Computed values

non-crystalline In-Zn oxide of metal composition In:Zn = 1:2, O vacancy (charge +1; the missing O was bonded to 1 In and 2 Zn; nearest metals Zn at 1.9 Å, In at 2.0 Å, Zn at 2.9 Å, Zn at 3.3 Å and Zn at 3.4 Å) | LAK on r²SCAN geometries (remark: not checked against measurements; a learned potential made the glass; it may ionize in a larger cell; this form is never the stable one in HSE06) | overall ESR hyperfine broadening from In, Ga and H nuclei (standard deviation σ) 254.5 mT | RMS field spread σ$_{B}$ of the whole In, Ga and H EPR hyperfine pattern about its center of gravity (largest single-nucleus contribution excluded) 7.0 mT | normalized participation ratio of the spin density (~160-atom cell) 0.060
amorphous InGaZnO4 of low density (5.53 g/cm³), O vacancy (charge +1; the missing O was bonded to 1 Ga and 2 Zn; nearest metals Ga at 1.6 Å, Zn at 1.9 Å, Ga at 3.0 Å, Zn at 3.2 Å and Ga at 3.7 Å) | LAK on r²SCAN geometries (remark: not checked against measurements; a learned potential made the glass; this form is never the stable one in HSE06) | overall ESR hyperfine broadening from In, Ga and H nuclei (standard deviation σ) 51.0 mT | RMS field spread σ$_{B}$ of the whole In, Ga and H EPR hyperfine pattern about its center of gravity (largest single-nucleus contribution excluded) 3.7 mT | normalized participation ratio of the spin density (~170-atom cell) 0.043
In-Ga-Zn oxide (amorphous, 3:1:2 metal atomic ratio), O vacancy (charge +1; the missing O was bonded to 1 In, 1 Ga and 2 Zn; nearest metals Ga at 1.9 Å, Zn at 2.0 Å, Zn at 2.4 Å, In at 2.6 Å and In at 3.4 Å) | LAK on r²SCAN geometries (remark: not checked against measurements; a learned potential made the glass; this form is never the stable one in HSE06) | overall ESR hyperfine broadening from In, Ga and H nuclei (standard deviation σ) 37.4 mT | RMS field spread σ$_{B}$ of the whole In, Ga and H EPR hyperfine pattern about its center of gravity (largest single-nucleus contribution excluded) 8.5 mT | normalized participation ratio of the spin density (~170-atom cell) 0.054
non-crystalline In-Zn oxide of metal composition In:Zn = 1:5, O vacancy (charge +1; the missing O was bonded to 2 In and 2 Zn; nearest metals In at 2.0 Å, Zn at 2.1 Å, In at 2.5 Å, Zn at 2.6 Å and Zn at 3.4 Å) | DFT (r2SCAN) (remark: not checked against measurements; a learned potential made the glass; it may ionize in a larger cell; this form is never the stable one in HSE06) | overall ESR hyperfine broadening from In, Ga and H nuclei (standard deviation σ) 391.9 mT | RMS field spread σ$_{B}$ of the whole In, Ga and H EPR hyperfine pattern about its center of gravity (largest single-nucleus contribution excluded) 17.7 mT | normalized participation ratio of the spin density (~150-atom cell) 0.057
non-crystalline In-Ga oxide of metal composition In:Ga = 1:5, O vacancy (charge +1; the missing O was bonded to 3 Ga; nearest metals Ga at 1.8 Å, Ga at 2.2 Å, Ga at 2.4 Å, Ga at 3.4 Å and Ga at 3.5 Å) | HSE06 on r²SCAN geometries (remark: not checked against measurements; a learned potential made the glass; this form is never the stable one in HSE06) | overall ESR hyperfine broadening from In, Ga and H nuclei (standard deviation σ) 53.5 mT | RMS field spread σ$_{B}$ of the whole In, Ga and H EPR hyperfine pattern about its center of gravity (largest single-nucleus contribution excluded) 28.2 mT | normalized participation ratio of the spin density (~180-atom cell) 0.038
non-crystalline Ga-Zn oxide of metal composition Ga:Zn = 1:5, O vacancy (charge +1; the missing O was bonded to 1 Ga and 3 Zn; nearest metals Zn at 1.4 Å, Zn at 2.1 Å, Zn at 2.2 Å, Ga at 2.3 Å and Zn at 3.4 Å) | LAK on r²SCAN geometries (remark: not checked against measurements; a learned potential made the glass; this form is never the stable one in HSE06) | overall ESR hyperfine broadening from In, Ga and H nuclei (standard deviation σ) 2.9 mT | RMS field spread σ$_{B}$ of the whole In, Ga and H EPR hyperfine pattern about its center of gravity (largest single-nucleus contribution excluded) 2.2 mT | normalized participation ratio of the spin density (~150-atom cell) 0.064
amorphous In-Ga-Zn oxide (In:Ga:Zn = 1:3:6), O vacancy (charge +1; the missing O was bonded to 1 Ga and 3 Zn; nearest metals Ga at 1.8 Å, Zn at 1.9 Å, Zn at 2.1 Å, Zn at 2.6 Å and Zn at 3.3 Å) | HSE06 on r²SCAN geometries (remark: not checked against measurements; a learned potential made the glass; this form is never the stable one in HSE06) | overall ESR hyperfine broadening from In, Ga and H nuclei (standard deviation σ) 23.3 mT | RMS field spread σ$_{B}$ of the whole In, Ga and H EPR hyperfine pattern about its center of gravity (largest single-nucleus contribution excluded) 2.1 mT | normalized participation ratio of the spin density (~150-atom cell) 0.067
amorphous In-Ga-Zn oxide (In:Ga:Zn = 1:1:2), O vacancy (charge +1; the missing O was bonded to 1 Ga and 2 Zn; nearest metals Ga at 1.9 Å, Zn at 2.1 Å, Zn at 2.5 Å, Zn at 3.2 Å and Ga at 3.3 Å) | LAK on r²SCAN geometries (remark: not checked against measurements; a learned potential made the glass; this form is never the stable one in HSE06) | overall ESR hyperfine broadening from In, Ga and H nuclei (standard deviation σ) 78.0 mT | RMS field spread σ$_{B}$ of the whole In, Ga and H EPR hyperfine pattern about its center of gravity (largest single-nucleus contribution excluded) 7.4 mT | normalized participation ratio of the spin density (~160-atom cell) 0.039
non-crystalline Ga-Zn oxide of metal composition Ga:Zn = 5:1, O vacancy holding one H (charge 0; as H on metal; the missing O was bonded to 3 Ga; nearest metals Ga at 1.6 Å, Ga at 1.8 Å, Ga at 2.0 Å, Ga at 3.5 Å and Ga at 3.5 Å) | HSE06 on r²SCAN geometries (remark: not checked against measurements; a learned potential made the glass; the structure isn't a minimum in HSE06; this form is never the stable one in HSE06) | overall ESR hyperfine broadening from In, Ga and H nuclei (standard deviation σ) 62.6 mT | RMS field spread σ$_{B}$ of the whole In, Ga and H EPR hyperfine pattern about its center of gravity (largest single-nucleus contribution excluded) 19.3 mT | normalized participation ratio of the spin density (~170-atom cell) 0.040
non-crystalline Ga-Zn oxide of metal composition Ga:Zn = 1:2, O vacancy (charge +1) | DFT (r2SCAN) (remark: not checked against measurements; a learned potential made the glass; such forms are almost never the stable ones; some sites may ionize in a larger cell; some sites aren't minima in HSE06) | rms width of the whole ESR spectrum from In, Ga and H hyperfine splittings (mean of 26 sites) 49.3 mT | rms width of the whole ESR spectrum from In, Ga and H hyperfine splittings (smallest of 26 sites) 1.1 mT | standard deviation σ of the entire electron paramagnetic resonance spectrum due to indium, gallium and hydrogen hyperfine splittings, largest of 26 sites 143.0 mT | 1σ scatter over 26 sites in the square root of the second central moment of the full ESR spectrum from In, Ga and H hyperfine splittings 36.4 mT
amorphous In-Ga-Zn oxide (In:Ga:Zn = 3:2:1), O vacancy (charge +1; the missing O was bonded to 3 In; nearest metals In at 2.1 Å, In at 2.2 Å, In at 2.3 Å, Ga at 3.0 Å and Ga at 3.4 Å) | LAK on r²SCAN geometries (remark: not checked against measurements; a learned potential made the glass; it may ionize in a larger cell; this form is never the stable one in HSE06) | overall ESR hyperfine broadening from In, Ga and H nuclei (standard deviation σ) 253.9 mT | RMS field spread σ$_{B}$ of the whole In, Ga and H EPR hyperfine pattern about its center of gravity (largest single-nucleus contribution excluded) 31.4 mT | normalized participation ratio of the spin density (~170-atom cell) 0.056
amorphous In-Ga oxide (In:Ga = 2:1), O vacancy (charge +1; the missing O was bonded to 2 In and 1 Ga; nearest metals Ga at 1.8 Å, In at 2.2 Å, In at 2.6 Å, In at 3.2 Å and In at 3.4 Å) | HSE06 on r²SCAN geometries (remark: not checked against measurements; a learned potential made the glass; it may ionize in a larger cell; this form is never the stable one in HSE06) | overall ESR hyperfine broadening from In, Ga and H nuclei (standard deviation σ) 108.0 mT | RMS field spread σ$_{B}$ of the whole In, Ga and H EPR hyperfine pattern about its center of gravity (largest single-nucleus contribution excluded) 59.4 mT | normalized participation ratio of the spin density (~180-atom cell) 0.047
non-crystalline In-Ga oxide of metal composition In:Ga = 3:1, O vacancy (charge +1; the missing O was bonded to 1 In and 2 Ga; nearest metals Ga at 1.7 Å, In at 2.1 Å, Ga at 2.4 Å, Ga at 2.7 Å and Ga at 3.5 Å) | DFT (r2SCAN) (remark: not checked against measurements; a learned potential made the glass; this form is never the stable one in HSE06) | overall ESR hyperfine broadening from In, Ga and H nuclei (standard deviation σ) 134.7 mT | RMS field spread σ$_{B}$ of the whole In, Ga and H EPR hyperfine pattern about its center of gravity (largest single-nucleus contribution excluded) 51.0 mT | normalized participation ratio of the spin density (~180-atom cell) 0.046
non-crystalline In-Ga oxide of metal composition In:Ga = 1:1, interstitial H (charge 0; as H on metal; nearest metals In at 1.9 Å, Ga at 2.3 Å, In at 2.5 Å, Ga at 2.9 Å and In at 3.1 Å) | DFT (r2SCAN) (remark: not checked against measurements; a learned potential made the glass; the structure isn't a minimum in HSE06; this form is never the stable one in HSE06) | overall ESR hyperfine broadening from In, Ga and H nuclei (standard deviation σ) 44.7 mT | RMS field spread σ$_{B}$ of the whole In, Ga and H EPR hyperfine pattern about its center of gravity (largest single-nucleus contribution excluded) 20.0 mT | normalized participation ratio of the spin density (~180-atom cell) 0.028
In-Ga-Zn oxide (amorphous, 2:3:1 metal atomic ratio), O vacancy holding one H (charge 0; as H on metal; the missing O was bonded to 2 Ga and 1 Zn; nearest metals Zn at 2.1 Å, In at 2.1 Å, In at 2.5 Å, Ga at 3.2 Å and Ga at 3.6 Å) | HSE06 on r²SCAN geometries (remark: not checked against measurements; a learned potential made the glass; this form is never the stable one in HSE06) | overall ESR hyperfine broadening from In, Ga and H nuclei (standard deviation σ) 626.0 mT | RMS field spread σ$_{B}$ of the whole In, Ga and H EPR hyperfine pattern about its center of gravity (largest single-nucleus contribution excluded) 13.1 mT | normalized participation ratio of the spin density (~170-atom cell) 0.025
In-Ga-Zn oxide (amorphous, 5:1:6 metal atomic ratio), interstitial H (charge 0; as H on metal; nearest metals Zn at 1.7 Å, In at 2.3 Å, In at 2.5 Å, In at 3.1 Å and Zn at 3.2 Å) | LAK on r²SCAN geometries (remark: not checked against measurements; a learned potential made the glass; the structure isn't a minimum in HSE06; this form is never the stable one in HSE06) | overall ESR hyperfine broadening from In, Ga and H nuclei (standard deviation σ) 22.5 mT | RMS field spread σ$_{B}$ of the whole In, Ga and H EPR hyperfine pattern about its center of gravity (largest single-nucleus contribution excluded) 16.1 mT | normalized participation ratio of the spin density (~160-atom cell) 0.058
In-Ga-Zn oxide (amorphous, 1:4:1 metal atomic ratio), O vacancy (charge +1; the missing O was bonded to 1 In, 1 Ga and 1 Zn; nearest metals In at 2.0 Å, Ga at 2.1 Å, Zn at 2.2 Å, Ga at 3.3 Å and Ga at 3.7 Å) | LAK on r²SCAN geometries (remark: not checked against measurements; a learned potential made the glass; this form is never the stable one in HSE06) | overall ESR hyperfine broadening from In, Ga and H nuclei (standard deviation σ) 429.9 mT | RMS field spread σ$_{B}$ of the whole In, Ga and H EPR hyperfine pattern about its center of gravity (largest single-nucleus contribution excluded) 7.2 mT | normalized participation ratio of the spin density (~170-atom cell) 0.035
amorphous In-Zn oxide (In:Zn = 1:1), O vacancy (charge +1; the missing O was bonded to 2 In and 1 Zn; nearest metals In at 1.9 Å, In at 2.0 Å, Zn at 2.1 Å, Zn at 3.4 Å and Zn at 3.4 Å) | DFT (r2SCAN) (remark: not checked against measurements; a learned potential made the glass; it may ionize in a larger cell; this form is never the stable one in HSE06) | overall ESR hyperfine broadening from In, Ga and H nuclei (standard deviation σ) 308.9 mT | RMS field spread σ$_{B}$ of the whole In, Ga and H EPR hyperfine pattern about its center of gravity (largest single-nucleus contribution excluded) 66.5 mT | normalized participation ratio of the spin density (~160-atom cell) 0.067
In-Ga-Zn oxide (amorphous, 2:1:3 metal atomic ratio), O vacancy holding one H (charge 0; as H on metal; the missing O was bonded to 2 In, 1 Ga and 1 Zn; nearest metals Zn at 2.1 Å, In at 2.2 Å, In at 2.2 Å, Ga at 2.2 Å and Zn at 3.4 Å) | HSE06 on r²SCAN geometries (remark: not checked against measurements; a learned potential made the glass; this form is never the stable one in HSE06) | overall ESR hyperfine broadening from In, Ga and H nuclei (standard deviation σ) 151.3 mT | RMS field spread σ$_{B}$ of the whole In, Ga and H EPR hyperfine pattern about its center of gravity (largest single-nucleus contribution excluded) 40.2 mT | normalized participation ratio of the spin density (~160-atom cell) 0.051
In-Ga-Zn oxide (amorphous, 4:1:1 metal atomic ratio), O vacancy (charge +1; the missing O was bonded to 4 In; nearest metals In at 2.2 Å, In at 2.3 Å, In at 2.5 Å, In at 2.7 Å and Ga at 3.3 Å) | DFT (r2SCAN) (remark: not checked against measurements; a learned potential made the glass; it may ionize in a larger cell; this form is never the stable one in HSE06) | overall ESR hyperfine broadening from In, Ga and H nuclei (standard deviation σ) 192.1 mT | RMS field spread σ$_{B}$ of the whole In, Ga and H EPR hyperfine pattern about its center of gravity (largest single-nucleus contribution excluded) 139.2 mT | normalized participation ratio of the spin density (~170-atom cell) 0.106
non-crystalline Ga-Zn oxide of metal composition Ga:Zn = 2:1, interstitial H (charge 0; as H on metal; nearest metals Zn at 1.7 Å, Zn at 1.8 Å, Zn at 2.1 Å, Ga at 3.3 Å and Ga at 3.5 Å) | HSE06 on r²SCAN geometries (remark: not checked against measurements; a learned potential made the glass; this form is never the stable one in HSE06) | overall ESR hyperfine broadening from In, Ga and H nuclei (standard deviation σ) 9.4 mT | RMS field spread σ$_{B}$ of the whole In, Ga and H EPR hyperfine pattern about its center of gravity (largest single-nucleus contribution excluded) 0.9 mT | normalized participation ratio of the spin density (~170-atom cell) 0.033
In-Ga-Zn oxide (amorphous, 3:1:1 metal atomic ratio), O vacancy (charge +1; the missing O was bonded to 4 In; nearest metals In at 1.9 Å, In at 2.1 Å, In at 2.3 Å, In at 2.8 Å and Zn at 3.8 Å) | DFT (r2SCAN) (remark: not checked against measurements; a learned potential made the glass; the structure isn't a minimum in HSE06; this form is never the stable one in HSE06) | overall ESR hyperfine broadening from In, Ga and H nuclei (standard deviation σ) 225.9 mT | RMS field spread σ$_{B}$ of the whole In, Ga and H EPR hyperfine pattern about its center of gravity (largest single-nucleus contribution excluded) 91.3 mT | normalized participation ratio of the spin density (~170-atom cell) 0.062
In-Ga-Zn oxide (amorphous, 2:1:1 metal atomic ratio), O vacancy holding one H (charge 0; as H on metal; the missing O was bonded to 3 In and 1 Ga; nearest metals In at 1.8 Å, In at 2.4 Å, Ga at 2.5 Å, In at 3.5 Å and In at 3.6 Å) | LAK on r²SCAN geometries (remark: not checked against measurements; a learned potential made the glass; this form is never the stable one in HSE06) | overall ESR hyperfine broadening from In, Ga and H nuclei (standard deviation σ) 42.6 mT | RMS field spread σ$_{B}$ of the whole In, Ga and H EPR hyperfine pattern about its center of gravity (largest single-nucleus contribution excluded) 15.2 mT | normalized participation ratio of the spin density (~170-atom cell) 0.041